Computed values

According to r²SCAN+rVV10, the etch step (*Si)3Si• + CF3I(g) → (*Si)3SiI + CF3(g) (the dangling bond taking I from CF3I) on Si(111), with one F on each top Si atom (1.15 nm² cell) has a bond length of the newly formed Si–I bond in the product state of 2.45 Å.
At the r²SCAN+rVV10 level, the etch step (*O)2Si(OH)2 + HI(g) → (*O)2SiI(OH) + H2O(g) (HI replacing OH) on hydroxylated α-quartz SiO₂(0001) surface with a geminal silanol density of 9.7 OH/nm² (A = 1.44 nm² per surface cell) shows a bond length of the newly formed Si–I bond in the product state of 2.45 Å.